DFT results

compound & symmetry & case & method & remark & result & experiment \\
\hline
Mg₃TeSe₂ & Cc & selenium self-interstitial & r2SCAN+rVV10 with HSE06 band edges & - & photoluminescence linewidth at 300 K for recombination of a valence-band hole with the defect in charge state -2 0.45 eV & - \\
Zr₂CuNaF₁₁(011) & P-1 & terminated by half a layer of F, with 2 F beneath & r2SCAN & - & local magnetic moment of the topmost Cu atoms 0.79 μB & - \\
GeS & Cmcm & - & r2SCAN+rVV10 & - & enthalpy of formation -0.21 eV per atom & GeS (orthorhombic, Pnma): formation enthalpy = -69 kJ/mol \\
monoclinic ZrO2 & P21/c & Sn on Zr's site & r2SCAN with HSE06 band edges & further charges may be stable & zero-phonon energy for hole capture at a centre of charge -2 4.19 eV; Franck–Condon relaxation energy on hole trapping by the -2 charge state 0.96 eV; average phonon energy for hole capture in charge state -2 63 meV; lower bound to the Huang-Rhys S factor for hole capture at a centre in charge state -2 15.2; classical barrier height Eb for nonradiative h⁺ capture at q = -2 2.70 eV; peak photon energy emitted if hole capture by the -2 charge state is radiative 3.22 eV & - \\
monoclinic hafnium oxide & P2₁/c & calcium substitutional on hafnium next to a calcium substitutional on hafnium & r2SCAN & - & lowest energy found relative to the nearest-neighbour configuration for defects 4.54 Å apart in charge state -4 -0.24 eV & - \\
2H-tungsten ditelluride & P6₃/mmc & molybdenum substitutional on tungsten, optimal growth conditions for forming the defect & r2SCAN+rVV10 with HSE06 band edges & further charges may be stable & formation energy with the Fermi level at midgap 0.01 eV & - \\
L12 CuNi₃ & - & dilute Sn dopant & r2SCAN & it replaces Cu & solution energy referenced to the solute chemical potential at saturation 0.25 eV; volume change 7.8 Å³ per solute atom & - \\
Ni2HfSb & P63/mmc & dilute Cu solute & r2SCAN & it replaces Ni; with a chemical potential of -0.07 eV for the replaced atom & impurity solution energy relative to its pure element 0.48 eV & - \\